Calculated properties

O$_2$RbSc [I-42d], Ti substituting for Sc (TiSc), 1 out of 8 by DFT-HSE06 -> calculated maximum bandgap in the neighbourhood of the Fermi energy 3.484 eV, calculated gap between the highest occupied and lowest unoccupied levels 1.518 eV, net spin magnetisation per cell 1 Bohr magnetons, largest local magnetic moment (spin contribution) 0.594 Bohr magnetons
Zr2TiSiO8 [Cmm2], Nb substituting for Ti, 1 in 4 by DFT-PBEsol -> calculated maximum bandgap in the neighbourhood of the Fermi energy 1.813 eV, calculated gap between the highest occupied and lowest unoccupied levels 0.228 eV
Br$_4$I$_2$PdRb$_2$ [I4/mmm], Se substituting for Br (SeBr), 1 out of 16 by MS1 -> calculated maximum bandgap in the neighbourhood of the Fermi energy 0.264 eV, calculated gap between the highest occupied and lowest unoccupied levels 0.000 eV
Hf2ZrTi2S10 [P3m1] by DFT-HSE06 -> calculated maximum bandgap in the neighbourhood of the Fermi energy 1.063 eV, calculated gap between the highest occupied and lowest unoccupied levels 1.063 eV
rock-salt PbSe [Fm-3m], Li substituting for Pb, 1 in 16 by DFT-HSE06 -> calculated maximum bandgap in the neighbourhood of the Fermi energy 0.637 eV, calculated gap between the highest occupied and lowest unoccupied levels 0.000 eV [expt.: undoped PbSe (rocksalt, Fm-3m): band gap = 0.26 eV (direct)]
AgCl$_3$Co, free-standing 2D crystal by vdW-DF2 -> calculated maximum bandgap in the neighbourhood of the Fermi energy 0.576 eV, calculated gap between the highest occupied and lowest unoccupied levels 0.576 eV
Cd$_5$MgS$_6$ [P3m1], Te substituting for S (TeS) (site 2 of 6), 1 out of 18 by optB86b-vdW -> calculated maximum bandgap in the neighbourhood of the Fermi energy 0.990 eV, calculated gap between the highest occupied and lowest unoccupied levels 0.990 eV
In$_2$O$_6$SnZn [R3], Bi substituting for Sn (BiSn), 1 out of 7 by DFT-HSE06 -> calculated maximum bandgap in the neighbourhood of the Fermi energy 1.481 eV, calculated gap between the highest occupied and lowest unoccupied levels 0.516 eV, largest local magnetic moment (spin contribution) 0.163 Bohr magnetons
Cd$_4$Mg$_2$SeTe$_5$ [P3m1] by DFT-HSE06 -> calculated maximum bandgap in the neighbourhood of the Fermi energy 1.477 eV, calculated gap between the highest occupied and lowest unoccupied levels 1.477 eV
Mg2SnZnO4 [Pmm2], Au substituting for Zn, 1 in 4 by DD-RSH-CAM (remark: doubtful: the moment doesn't fit the electron count, so bands are partly filled on this k-mesh) -> calculated maximum bandgap in the neighbourhood of the Fermi energy 0.842 eV, calculated gap between the highest occupied and lowest unoccupied levels 0.000 eV, net spin magnetisation per cell 0.750 Bohr magnetons, largest local magnetic moment (spin contribution) 0.094 Bohr magnetons
FrLiMgTe$_2$ [I-4m2], neutral Mg monovacancy (VMg), 25 atoms/cell by MS1 -> calculated maximum bandgap in the neighbourhood of the Fermi energy 2.580 eV, calculated gap between the highest occupied and lowest unoccupied levels 0.000 eV
CaAgF3 [R3c], neutral Cu interstitial, 30-atom cell by DFT-HSE06 (remark: doubtful: a missing or small moment may come from starting with too little spin, or none) -> calculated maximum bandgap in the neighbourhood of the Fermi energy 2.584 eV, calculated gap between the highest occupied and lowest unoccupied levels 0.000 eV
HfSn3S7Se [R3m] by DFT-HSE06 -> calculated maximum bandgap in the neighbourhood of the Fermi energy 1.470 eV, calculated gap between the highest occupied and lowest unoccupied levels 1.470 eV
Ag$_3$S$_3$SeV [R3m], Pb substituting for Ag (Pb$_{\mathrm{Ag}}$), 1 out of 12 by DFT-HSE06 -> calculated maximum bandgap in the neighbourhood of the Fermi energy 1.582 eV, calculated gap between the highest occupied and lowest unoccupied levels 1.582 eV, net spin magnetisation per cell 1 Bohr magnetons, largest local magnetic moment (spin contribution) 0.999 Bohr magnetons
BeCu2SiS4 [I-42m], Te substituting for S, 1 in 20 by DFT-HSE06 -> calculated maximum bandgap in the neighbourhood of the Fermi energy 2.489 eV, calculated gap between the highest occupied and lowest unoccupied levels 2.489 eV
C$_2$CsN$_5$ [C2/c], Ge substituting for C (GeC) (2-fold site), 1 out of 8 by AM05 -> calculated maximum bandgap in the neighbourhood of the Fermi energy 3.607 eV, calculated gap between the highest occupied and lowest unoccupied levels 3.607 eV